First-principles data

r2SCAN+rVV10 gives AlSiCN (#31) a calculated band gap E$_{g}$ of 3.44 eV.
r2SCAN+U predicts that Ti3O5 (Cmcm) has a density of 3.97 g cm⁻³ and an energy above the convex hull of competing phases of 11 meV per atom. Measurements on Ti3O5 (high-temperature monoclinic (anosovite-like), C2/m) find a density of 4.11 g/cm³ (298 K, X-ray density, metastable at room temperature).
r2SCAN+rVV10 gives ThTe$_{2}$S (#63) a second-highest principal plasma energy divided by the highest of 1, a total solar absorptance of a smooth, flat surface of 44 %, a light transmittance τ$_{v}$ of a layer of thickness 10 nm under daylight illumination of 53 %, a LSPR quality factor −ε′/ε″ (λ = 633 nm) of 0.14, a reflectivity at 633 nm of 50 % and a polarization contrast in reflectance at 633 nm of 32 points.
r2SCAN+rVV10 with the gap of HSE06, with independent particles predicts that HgAu$_{2}$O$_{4}$ (#88) has a k (film, λ = 633 nm) of 0.00 and a film RI at 633 nm of 2.78.